First-principles data

r2SCAN+U run on CoBrCl (Pmn21) finished: maximum altermagnetic spin splitting = 0.24 eV, average altermagnetic spin splitting = 0.045 eV, energy gain of the most stable altermagnetic configuration over the lowest non-altermagnetic one = 8.1 meV per magnetic atom
DFT (r2SCAN) run on LiCuFe2Se4 (Fmm2) finished: maximum altermagnetic spin splitting = 0.27 eV, average altermagnetic spin splitting = 0.073 eV, energy gain of the most stable altermagnetic configuration over the lowest non-altermagnetic one = 6.8 meV per magnetic atom
r2SCAN+U+rVV10 run on CrTiCl4 (C2/c) finished: maximum altermagnetic spin splitting = 0.10 eV, average altermagnetic spin splitting = 0.021 eV, energy gain of the most stable altermagnetic configuration over the lowest non-altermagnetic one = 6.6 meV per magnetic atom
r2SCAN+rVV10 run on CsLiMn2P2 (P4/nmm) finished: maximum altermagnetic spin splitting = 0.24 eV, average altermagnetic spin splitting = 0.069 eV, energy gain of the most stable altermagnetic configuration over the lowest non-altermagnetic one = 0.4 meV per magnetic atom
r2SCAN+U run on LiFeO2 (P43212) finished: maximum altermagnetic spin splitting = 0.18 eV, energy gain of the most stable altermagnetic configuration over the lowest non-altermagnetic one = 57.9 meV per magnetic atom
r2SCAN+U run on rutile-type FeF2 finished: maximum altermagnetic spin splitting = 0.06 eV, average altermagnetic spin splitting = 0.014 eV, energy gain of the most stable altermagnetic configuration over the lowest non-altermagnetic one = 5.0 meV per magnetic atom
DFT (r2SCAN) run on LiOsWO6 (P-421m) finished: maximum altermagnetic spin splitting = 0.71 eV, average altermagnetic spin splitting = 0.167 eV, energy gain of the most stable altermagnetic configuration over the lowest non-altermagnetic one = -0.6 meV per magnetic atom
r2SCAN+U run on NaCoF3 (Pnma) finished: maximum altermagnetic spin splitting = 0.01 eV, average altermagnetic spin splitting = 0.003 eV, energy gain of the most stable altermagnetic configuration over the lowest non-altermagnetic one = 3.5 meV per magnetic atom
r2SCAN+U run on MnFeO3 (Cc) finished: maximum altermagnetic spin splitting = 0.23 eV, average altermagnetic spin splitting = 0.063 eV
DFT (r2SCAN) run on Ba4Cu2HgZnO8 (I4/mmm) finished: maximum altermagnetic spin splitting = 0.17 eV, average altermagnetic spin splitting = 0.038 eV, energy gain of the most stable altermagnetic configuration over the lowest non-altermagnetic one = 4.5 meV per magnetic atom
DFT (r2SCAN) run on AgCrSe2 (P63mc) finished: maximum altermagnetic spin splitting = 0.26 eV, energy gain of the most stable altermagnetic configuration over the lowest non-altermagnetic one = 1.0 meV per magnetic atom
r2SCAN+rVV10 run on KMnHS (Cc) finished: maximum altermagnetic spin splitting = 0.36 eV, average altermagnetic spin splitting = 0.064 eV, energy gain of the most stable altermagnetic configuration over the lowest non-altermagnetic one = 52.8 meV per magnetic atom